Task: estimate the rev-vdW-DF2+SOC result for the iron vanadium sulfide FeV2S4 (space group No. 12).
Answer: mean density of states in a window of roughly ±0.2 eV centred on EF 0.715 states/eV per atom, largest atomic spin magnetic moment 0.573 Bohr magnetons and largest single-atom μ_orb (magnitude) 0.014 Bohr magnetons

Q: What does DFT (r2SCAN) give for Sn2Ge6Se6TeS (space group No. 44)?
A: The calculated lowest direct band-gap energy E_dir is 0.510 eV.

Task: estimate the MACE-MPA-0 (machine-learned potential) result for KBeP (space group P63/mmc).
Answer: arithmetic mean of the Voigt and Reuss shear moduli 33.59 GPa, VRH-averaged elastic modulus E 82.53 GPa, C11 136.9 GPa, C12 27.21 GPa, C13 12.91 GPa and C33 89.26 GPa

Task: estimate the HSEsol+SOC result for C4H4TlI3N2 (space group No. 2).
Answer: calculated energy gap 2.6 eV

Q: What does SevenNet-l3i5 (machine-learned potential) give for the gold indium antimonide Au4In3Sb3 (space group No. 156) (-1% biaxial strain in the (0001) plane)?
A: The ΔE vs. the undeformed cell is 0.671 meV/atom and the mean biaxial stress (tension positive) is -0.425 GPa.

Task: estimate the DFT (r2SCAN) result for the indium gallium arsenide In3GaAs4 (space group No. 139) (+0.8% biaxial strain in the (001) plane).
Answer: cell volume per atom 22 Å3/atom

Task: estimate the N12 result for the lithium uranium oxide Li4UO5 (space group No. 87) (+2.25% biaxial strain in the (001) plane, other dimensions held).
Answer: ΔE vs. the undeformed cell 4.083 meV/atom and mean biaxial stress (tension positive) 3.404 GPa

Q: What does HSE06+D3 give for C20H14S2 (space group No. 14) (at 4 GPa)?
A: The calculated lowest direct band-gap energy E_dir is 1.420 eV.